Calculated properties

Task: estimate the r²SCAN+U result for Mg$_{3}$W$_{2}$Cl$_{12}$ (P$\bar{3}$1m, No. 162).
Answer: D$_{calc}$ 3.44 g/cm^3 and E$_{compound}$ − E$_{competing}$ phases 1 meV atom⁻¹

Task: estimate the r²SCAN+rVV10 result for ZnSn2Cl6 (R3).
Answer: D$_{calc}$ 3.63 g/cm^3, E$_{compound}$ − E$_{competing}$ phases 33 meV atom⁻¹ and cohesive energy E$_{c}$ 3.09 eV per atom

Q: What does r²SCAN give for calcium silicon nitride (I$\bar{4}$2d, No. 122)?
A: The D$_{calc}$ is 3.33 g/cm^3, the E$_{compound}$ − E$_{competing}$ phases is -50 meV atom⁻¹ and the cohesive energy E$_{c}$ is 5.51 eV per atom.

Q: What does r²SCAN give for SrBeO2 (Cmce)?
A: The D$_{calc}$ is 4.67 g/cm^3, the E$_{compound}$ − E$_{competing}$ phases is 8 meV atom⁻¹ and the cohesive energy E$_{c}$ is 5.80 eV per atom.

Q: What does r²SCAN give for Ti$_{5}$InC$_{4}$ (R3m, No. 160)?
A: The D$_{calc}$ is 5.46 g/cm^3, the E$_{compound}$ − E$_{competing}$ phases is 130 meV atom⁻¹, the cohesive energy E$_{c}$ is 6.42 eV per atom and the density of states at the Fermi level is 0.55 per eV per atom.

Task: estimate the r²SCAN result for Hf$_{2}$Ni (I4/mcm, No. 140).
Answer: D$_{calc}$ 12.98 g/cm^3, E$_{compound}$ − E$_{competing}$ phases 13 meV atom⁻¹, cohesive energy E$_{c}$ 6.11 eV per atom and density of states at the Fermi level 0.65 per eV per atom

Q: What does r²SCAN+rVV10 give for OsSbTe (P2$_{1}$/c, No. 14)?
A: The D$_{calc}$ is 10.94 g/cm^3, the E$_{compound}$ − E$_{competing}$ phases is -31 meV atom⁻¹ and the cohesive energy E$_{c}$ is 4.77 eV per atom.
In the lab, it shows a density of 10.96 g/cm³ (arsenopyrite type, 298 K, X-ray density).

Task: estimate the r²SCAN+rVV10 result for FeScBr (P4/nmm).
Answer: D$_{calc}$ 4.91 g/cm^3, cohesive energy E$_{c}$ 4.25 eV per atom and density of states at the Fermi level 0.432 per eV per atom

Task: estimate the r²SCAN+rVV10 result for potassium hexafluorochromate(IV) (I4/mmm, No. 139).
Answer: D$_{calc}$ 3.12 g/cm^3, E$_{compound}$ − E$_{competing}$ phases 20 meV atom⁻¹ and cohesive energy E$_{c}$ 4.26 eV per atom

Q: What does r²SCAN give for Na$_{2}$CdF$_{4}$ (Cmmm, No. 65)?
A: The D$_{calc}$ is 3.71 g/cm^3 and the cohesive energy E$_{c}$ is 3.66 eV per atom.

Q: What does GGA-PBE give for Tm3YO6 (R-3)?
A: The D$_{calc}$ is 7.87 g/cm^3 and the E$_{compound}$ − E$_{competing}$ phases is 41 meV atom⁻¹.

Task: estimate the GGA-PBE result for Ca3TeO6 (P21/c).
Answer: D$_{calc}$ 4.26 g/cm^3, E$_{compound}$ − E$_{competing}$ phases 20 meV atom⁻¹ and cohesive energy E$_{c}$ 5.06 eV per atom

Q: What does r²SCAN+U give for RbCoO$_{2}$ (Pnma, No. 62)?
A: The D$_{calc}$ is 4.33 g/cm^3 and the E$_{compound}$ − E$_{competing}$ phases is 16 meV atom⁻¹.
Measurements on RbCoO2 (orthorhombic, Pbca) find a density of 4.46 g/cm³ (powder, directly measured, not X-ray density).

Q: What does r²SCAN give for LaNiGa$_{3}$ (I4mm, No. 107)?
A: The D$_{calc}$ is 7.21 g/cm^3, the E$_{compound}$ − E$_{competing}$ phases is -6 meV atom⁻¹, the cohesive energy E$_{c}$ is 4.09 eV per atom and the density of states at the Fermi level is 0.46 per eV per atom.

Q: What does GGA-PBE give for BaGa$_{2}$SiS$_{6}$ (P1, No. 1)?
A: The D$_{calc}$ is 3.45 g/cm^3, the E$_{compound}$ − E$_{competing}$ phases is 7 meV atom⁻¹ and the cohesive energy E$_{c}$ is 4.05 eV per atom.
Experimentally, BaGa2SiS6 (trigonal, R3) has a density of 3.622 g/cm³ (calculated from lattice parameters, X-ray).

Task: estimate the GGA-PBE result for TmLuPtAu (F$\bar{4}$3m, No. 216).
Answer: D$_{calc}$ 14.38 g/cm^3, E$_{compound}$ − E$_{competing}$ phases 39 meV atom⁻¹ and density of states at the Fermi level 0.63 per eV per atom